optB88-vdW//rev-vdW-DF2 run on the reaction SiCl3CH2CHCH2* → CH2CHCH2* + SiCl3* on Co/Si-terminated CoSi2(110) (remark: the same calculation in rev-vdW-DF2 missed its lab check; only an estimate, as no saddle converged) finished: activation barrier from the adsorbed reactant = 1.16 eV, energy of the transition state relative to the gas-phase reactant = -0.33 eV
r2SCAN + Boltzmann transport with electron-phonon scattering run on A15 Mo3Si (Pm-3n) (remark: this method missed its lab check on Hall coefficients for a constant mean free path) finished: ordinary weak-field Hall coefficient at 295 K (negative if electron-like) = 0.583 ×10⁻¹⁰ m³/C, phonon-limited Hall mobility at 295 K = 4.5 cm²/(V s)
LAK with a full core hole on r2SCAN geometries run on a-InGaZnO4, O atom (neighbours Zn at 1.95 Å (which has 5 O), In at 2.07 Å (5 O), In at 2.08 Å (6 O)), undefected host, quenched structure no. 7, broadening width 1 eV, energies corrected to reproduce the experimental peak in ZnO (remark: such values missed their lab check; a learned potential made the glass) finished: peak energy of the O K-edge absorption (5th of 5 peaks) = 546.9 eV
r2SCAN+rVV10 run on zinc-blende InP (F-43m), interstitial Fe (remark: a lower state may be missing) finished: unpaired electrons (charge +2) = 4, unpaired electrons (charge +1) = 3, local moment on the Fe atom (charge +2, in its PAW sphere) = 3.20 μB, local moment on the Fe atom (charge +1, in its PAW sphere) = 2.79 μB
r2SCAN-D4//PBE0-D3(BJ) run on gas-phase reaction AlMe2(OCH2CF3) → AlMe2 + OCH2CF3 (remark: not checked against measurements) finished: bond dissociation enthalpy at 298 K = 476.8 kJ/mol
r2SCAN+rVV10 run on Si28B6P4O75 glass (a borophosphosilicate with Si, B and P in the atomic proportions 14:3:2), reaction Si-O + H2 → Si-H + H-O of one molecule with one Si-O bond, product state for one 1.61 Å Si–O bond chosen for a low-energy transition state, attacked Si bonded to 4 O, leaving O bonded to 2 Si with a bond angle of 149° (remark: the glass is a bond-switching model) finished: Bader charge of the attacked Si = 3.11 e, Bader charge of the leaving O = -1.51 e, Bader charge of the molecule's attacking H = -0.63 e, Bader charge of the transferred H = 0.70 e
a mean-field microkinetic model on rev-vdW-DF2 (worse than guessing on published processes) run on thermal ALD of CoSi on Co/Si-terminated CoSi(100) from Co(CO)3(NO), then SiH2Cl2, doses: 10 Pa for 2 s then 100 Pa for 10 s, with 5 s purges (remark: this model missed its lab check; growth from the precursor alone may be false; the model has no sink for the precursor's carbon, so any that stays limits growth; some by-products' volatility is assumed; saturation is unsure, as dense layers rebuild the surface; unlimited, CVD-like growth from an endless supply of gas, off the film's composition, with solid SiO2 favoured; the amount may depend on the film's assumed reach) finished: net Co growth per cycle (300 °C) = 30 atoms/nm², net Si growth per cycle (300 °C) = 60 atoms/nm², net Co growth per cycle (400 °C) = 33 atoms/nm², net Si growth per cycle (400 °C) = 65 atoms/nm²
CCSD(T)//ωB97X-D3(BJ) run on S⁻ + WOS⁺ ion-pair channel of gas-phase WOS2 under electron impact (remark: not checked against measurements; some of this molecule's thresholds have a large triples correction) finished: thermochemical threshold energy at 0 K = 10.88 eV